First-principles data

Crystal  Symmetry  System  Method  Remark  Result
gaseous GaEt2  -  name: diethylgallium  ωB97M-V//ωB97X-D3(BJ)  -  Ga(4p) character of the attached electron's orbital at the anion's equilibrium geometry 37 %; Ga(4s) character of the attached electron's orbital at the anion's equilibrium geometry 27 %; C(2p) character of the attached electron's orbital at the anion's equilibrium geometry 18 %; H(1s) character of the attached electron's orbital at the anion's equilibrium geometry 6 %; C(2s) character of the attached electron's orbital at the anion's equilibrium geometry 4 %; share of the attached electron's orbital in the relaxed anion not accounted for by the isolated atoms' occupied shells 8 %
an O vacancy near the interface of monoclinic HfO2(001) on amorphous SiO2  -  5.9 Å into the monoclinic HfO2 from interface 2, at a site bonded to 3 Hf  HSE06  one site in one model; this method missed its lab check  +1/0 trap level above the valence band edge of amorphous SiO2 4.77 eV; depth of the (+1/0) defect level below the conduction band edge of amorphous SiO2 2.70 eV; E_t − E_V (0/-1, m-HfO2) 5.40 eV; depth of the 0/-1 charge transition level (CTL) below the CB edge of monoclinic HfO2 0.28 eV; 0/-1 trap level above the valence band edge of amorphous SiO2 6.00 eV; depth of the (0/-1) defect level below the conduction band edge of amorphous SiO2 1.48 eV
amorphous indium gallium oxide (1:2 In:Ga) with one O replaced by N  -  O site, host d(O–Ga) = 1.93, 1.95, 1.97 Å and d(O–In) = 2.15 Å, E_F = E_CBM, μ = ½E(N2) and ½E(O2)  r2SCAN  a learned potential made the glass; not checked against measurements, and a related check on crystals missed; one site in one model; may include the glass's own relaxation; includes a lasting rearrangement of the glass  energy of formation for charge state +1 5.29 eV
(101) surface of α-cristobalite SiO2 with a single-silanol density of 4.9 nm⁻²  -  surface O atom (bonded to Si, and to O of the adsorbate; 2.3 Å below the adsorbate-free surface's top heavy atom) beside adsorbed atomic O, surface coverage 0.61 nm⁻²  r²SCAN on r²SCAN+rVV10 geometries  at best metastable, as a reacted form is lower; a bond of the surface opens  ground-state Bader charge of O -0.83 e
fluorosilicate glass (SiOF) with 7 atomic percent fluorine (model composition Si36F8O68)  -  reaction Si-F + HCl → Si-Cl + HF of one molecule with one Si-F bond, lowest among the bonds of this kind examined  r²SCAN+rVV10  barely checked against measurements; the glass is a bond-switching model; probably about 0.2 eV too low, to judge by coupled cluster on molecules  TS energy (relative to the isolated molecule and bare glass) 1.38 eV
gas-phase formation of BCl2SiCl3 and SiCl4 from BCl3 and Si2Cl6 by silylation  -  -  PBE0-D3(BJ)//ωB97X-D3(BJ)  not checked against measurements  298 K reaction enthalpy 3.8 kJ/mol
H interstitial defect in the vicinity of the monoclinic ZrO2(001)/a-SiO2 interface  -  6.3 Å from interface 1 in a-SiO2, bonded to 1 O for q = +1 and to 1 Si for q = -1  HISS  one site in one model; shallow levels aren't counted; its depth differs with its charge  stable charge state with the Fermi level at the VBM of monoclinic ZrO2 1 e; lowest-formation-energy charge state for E_F at the conduction band edge of m-ZrO2 -1 e
clean Si(100)-p(2×2) with buckled dimers  -  one impact of a neutral 50 eV Ar atom, incident along the normal, aimed at a point 0.1 Å from the middle of the widest gap between the top atoms, on a line that passes 2.00 Å from Si 1.4 Å below the top and 0.10 Å from Si 2.7 Å below the top, slab at 0 K, depths below the host's highest atom, negative above it  r²SCAN molecular dynamics  one trajectory, not a mean  ΔE_pot at 0.8 fs -0.02 eV; ΔE_pot at 5 fs 0.05 eV; ΔE_pot at 9.2 fs 0.38 eV; ΔE_pot at 13.4 fs 1.57 eV; ΔE_pot at 17.7 fs 5.16 eV; ΔE_pot at 22.3 fs 12.72 eV
P at the Cu/TiN coincidence phase boundary with (111) planes facing each other and N-terminated TiN  -  one solute per 0.66 nm² of interface, lattice-matched at 4:3 surface cells with a 30° twist, mismatch strain of -2.4% and -2.4% taken up by TiN  PBEsol  the same calculation in r2SCAN missed its lab check; an idealized interface, with no sites tried inside the TiN  change in Griffith work of interfacial separation per solute atom (Rice-Wang, negative if embrittling), solute on the TiN fracture surface -2.09 eV
CO2* → CO* + O* on Mo(110) precovered with 7.1 × 10¹⁴ CO cm⁻²  -  surface cell area 1.12 nm²  harmonic transition-state theory on rev-vdW-DF2  this method missed its lab check on clean surfaces' barriers; no saddle, as the path falls straight to the products  200 °C forward rate constant, log10(k/s⁻¹) 12.3; 300 °C forward rate constant, log10(k/s⁻¹) 12.5; 400 °C forward rate constant, log10(k/s⁻¹) 12.7; lg(k_rev/s⁻¹) at 300 °C, site-normalised, unit coverages -1.3
AlAu  No. 11  Al interstitial, Al-Al dumbbell on Al's site, oriented about ⟨010⟩, cell with β = 92°  RPBE + dilute-defect thermodynamics with r²SCAN vibrations  not checked against measurements  base-10 logarithm of the equilibrium number of defects per lattice site at 400 °C in the stoichiometric compound -11.9; log10 of the equilibrium defect concentration per lattice site at 400 °C with 0.2 at.% excess Al -10.7; log10 of the equilibrium defect concentration per lattice site at 400 °C with 0.2 at.% excess Au -13.9
amorphous ternary oxide containing indium and zinc in a mole ratio of 1 to 3  -  O atom (bonded to 4 Zn; 3.19 Å from the defect) at interstitial H (charge -1; as a hydroxyl; nearest metals Zn at 2.2 Å, In at 2.4 Å, Zn at 2.5 Å, In at 2.6 Å and Zn at 2.6 Å)  r2SCAN  such values missed their lab check; a learned potential made the glass; it may ionize in a larger cell; metals trap two of the electrons, and in HSE06 such forms are almost never as stable as charge +1; includes a lasting rearrangement of the glass  ¹⁷O quadrupolar coupling constant C_Q 3.91 MHz; electric field gradient asymmetry parameter 0.48
wurtzite AlN  P63mc  interstitial Ni, neutral, 1e20 defects/cm³  r²SCAN + T-matrix and Boltzmann transport  this method missed its lab check  lattice thermal conductivity perpendicular to the c axis at room temperature 151 W/m·K; c-axis lattice thermal conductivity κ_L at room temperature 153 W/m·K
H interstitial in amorphous Ga-Zn-O (Ga:Zn = 1:5)  -  E_F = E_CBM, μ = ½E(H2)  HSE06  a learned potential made the glass; not checked against measurements  σ of the defect formation energy E^f over all sampled sites for q = +1 0.27 eV; σ(E_form) over sites (q = -1, hydride only at q = -1) 0.31 eV
pre-reaction complex of the gas-phase reaction CH3CH2OH + Si(O)(OSiH3)3 → CH2CH2OH + Si(OH)(OSiH3)3  -  doublet; second reactant: a molecular model of a non-bridging oxygen, which is an Si-O radical; surface modeled: silica  r²SCAN-D4//ωB97X-D3(BJ)  not checked against measurements  relative enthalpy ΔH at 298 K (isolated reactants taken as zero) -46.7 kJ/mol
a-InGaZnO (In:Ga:Zn = 1:3:2)  -  O atom (bonded to 2 Ga and 1 Zn; 3.08 Å from the defect) at an O vacancy holding one H (charge +1; as H on metal; the missing O was bonded to 2 In and 1 Ga; nearest metals Ga at 1.8 Å, In at 2.1 Å, In at 2.2 Å, Ga at 3.1 Å and Ga at 3.2 Å)  r2SCAN  not checked against measurements; a learned potential made the glass; without the cell's charged background, about 0.2 eV higher per unit of positive charge; with the core hole its sign may differ  initial-state contribution to the O 1s binding energy shift from the average over O atoms in the defect-free film 0.51 eV; initial-state O 1s core-level binding energy shift relative to the same atom in the defect-free structure 0.16 eV